compound, space group, case, method, remark, result
cubic Nb4CoIr3Pb4, P-43m, -, HISS, -, electron effective mass 1.26 mₑ
rhombohedral Y8SiSe3S4, R-3m, "substitutional Cl on the Se site, substituted fraction x = 1/6", DFT-r2SCAN, -, N(E) within ~0.4 eV of EF 0.367 states/eV per atom
orthorhombic YRuSn2, Cmcm, -, MS0, -, N(E) within ~0.2 eV of EF 0.392 states/eV per atom
tetragonal Rb, I4/mmm, "(001) face, 16.0-Å-thick slab", WC, -, surface energy per unit area 0.2 J/m^2
IrIn2, Fm-3m, -, DFT-HSE06, -, ν (Hill average) 0.356; vL (polycrystal) 3.939 km s⁻¹; S-wave velocity of the polycrystalline material 1.864 km s⁻¹; Debye temperature from elastic constants 225.2 K
rhombohedral RbK4CuSb2, R-3m, -, DFT-r2SCAN, -, cell parameter a 5.970 Å; c 28.31 Å; ρ_calc 3.129 g/cm3; nearest-neighbor distance averaged over all atoms 3.169 Å; closest atom–atom distance 2.478 Å
cubic Mn2IrAl, F-43m, "neutral Mn on the Ir site, supercell size: 32 atoms, reference: pure elements", SCAN+rVV10, doubtful: it includes the strain energy of another functional's geometry, E_f 2.3 eV
orthorhombic BaHfSe3, Cmcm, "(110) face, 10.0-Å-thick slab", WC, -, electron affinity χ 3.8 eV
monoclinic NbMoGe4, C2/m, "(110) face, 9.3-Å-thick slab", PET-MAD-S 1.6 (machine-learned potential), -, surface energy per unit area 1.6 J/m^2
Sr2AgGeSi2, Fmmm, "C substituting for Si, 1 in 8", DFT (LDA), -, N(E) within ~0.4 eV of EF 0.263 states/eV per atom
orthorhombic CrAs2, Cmc21, "(010) face, 11.3-Å-thick slab", BLYP+U, -, E_vac − EF 4.9 eV
trigonal RuI3, P-31m, "2D sheet, number of layers: 1", HSE06+D3(BJ), -, largest local magnetic moment (spin contribution) 0.845 μB
monoclinic MnPSe4, C2/m, -, GAM, -, calculated band-gap energy 0.0 eV
Ir2ZnAl, -, "film with its surfaces parallel to the (110) planes, roughly 13 Å in thickness, outermost Ir sites occupied by Co", DFT-HSE06, doubtful, N(E) within ~0.2 eV of EF 0.249 states/eV per atom
tetragonal PdZrAs2, P4/nmm, -, MS-PBEl, -, N(E) within ~0.2 eV of EF 0.575 states/eV per atom
LiP, P21/c, -, B3LYP, -, calculated widest DOS gap near the Fermi level EF 2.017 eV; calculated energy separation between the highest filled and lowest empty states 2.017 eV
triclinic Cs3RbBi4H4, P1, -, MS-PBEl, doubtful: it includes the strain energy of another functional's geometry, E_f -0.1 eV atom⁻¹
monoclinic TaWSi4, C2/m, "neutral Ta vacancy defect, supercell size: 36 atoms, reference: pure elements", PET-OMat-S (machine-learned potential), -, E_f 4.4 eV
tetragonal Sc4Ru3Pd, P4/mmm, "neutral Ru vacancy defect (site 1 of 3), supercell size: 32 atoms, reference: pure elements", DFT-r2SCAN, -, E_f 1.9 eV
monoclinic K2PbSSe, P21/m, "(010) face, 10.8-Å-thick slab", DFT-HSE06, -, calculated Eg^dir 2.167 eV
tetragonal RhPd5, P4/mmm, "(110) face, 5.8-Å-thick slab", r²SCAN+D3(BJ)-ATM, -, E_vac − EF 5.1 eV
AlB2-type YB2, P6/mmm, "Nb substituting for Y, 1 in 18", r²SCAN+SOC, -, N(E) within ~0.4 eV of EF 0.283 states/eV per atom
HgZn4S2Te3, R3m, -, PET-MAD-S 1.6 (machine-learned potential), -, softest optical mode frequency at q = 0 (negative if unstable) 23.22 cm⁻¹
monoclinic Ba4Ag2N, P21/m, "(010) face, 3.8-Å-thick slab", MS-PBEl, doubtful: it includes the strain energy of another functional's geometry, surface energy per unit area 0.3 J/m^2